a-GaZnO (Ga:Zn = 5:1), metal with a share of the trapped electrons at interstitial H (charge -1; with two electrons trapped on metals)
functional: r²SCAN ΔSCF
remark: not checked against measurements; a learned potential made the glass; some sites may ionize in a larger cell; most sites include a lasting rearrangement of the glass
dispersion (1 s.d.) of zinc 2p core-level shifts among the 9 such sites occupied by zinc: 0.42 eV